| compound | space group | case | theory | DFT-HSE06 adsorption energy of atomic oxygen [eV] | DFT-HSE06 adsorption energy of atomic sulfur [eV] | HSE06 adsorption energy of O relative to that of S [eV] |
|---|---|---|---|---|---|---|
| Zn15PdTe15 | Pmn21 | (010) surface | the study of adsorption in HSE06 (starting from r2SCAN's structures) | 2.04 | 0.41 | 1.63 |
| Cd2Ga2Te5 | C2 | (001) surface | the study of adsorption in HSE06 (starting from r2SCAN+rVV10's structures) | 1.83 | 0.53 | 1.30 |